DFT results

WZrN (P4/nmm, No. 129), phosphorus at the nitrogen position, substitution level 1/8 by GGA-PBEsol -> D(E) averaged from about 0.4 eV below to about 0.4 eV above EF 0.823 states/eV per atom
Sr2ZnIn2 (C2/m), neutral In vacancy (next to 2 Zn), 30-atom cell by HSE06 hybrid DFT -> D(E) averaged from about 0.4 eV below to about 0.4 eV above EF 0.543 states/eV per atom
La3Y2Sn3 (P63/mcm), neutral La-on-Y antisite, 32-atom cell by GGA-PBEsol -> D(E) averaged from about 0.4 eV below to about 0.4 eV above EF 1.028 states/eV per atom
ZnWNb14 (P4/mmm, No. 123), neutral niobium vacancy defect (site 1 of 5), supercell of 32 atoms by r2SCAN meta-GGA -> D(E) averaged from about 0.4 eV below to about 0.4 eV above EF 1.058 states/eV per atom